crystal	space group	method	volume per atom [A^3/atom]
Cd3Ni2InO6	C2/m	DFT (r2SCAN)	11.8
HgBe4TeSe3	R3m	DFT (r2SCAN)	20.2